compound, symmetry, theory, result
HfZrN2IBr, P21/m, r²SCAN, shear modulus G 17 GPa; elastic modulus 43 GPa
Mo5PtGe2, I4/mcm, r²SCAN, mean atomic volume 15 Å3/atom